First-principles data

bixbyite indium oxide (space group Ia-3), cadmium incorporated on the indium sublattice (Cd$_{In}$), charge +1, spin 1, on the In site with 6 O at a mean 2.19 Å, about C2 symmetry, nucleus: In with 6 O at 2.12 to 2.29 Å, 2.29 Å from the atom with the most spin, mean of 2 alike | PBEsol on HSE06 geometries (remark: a lower, rearranged state exists; the isotropic part lacks core polarization) | isotropic part of the ¹¹⁵In hyperfine interaction -32.9 MHz | anisotropic ¹¹⁵In hyperfine interaction constant b (A∥ = a + 2b) -0.59 MHz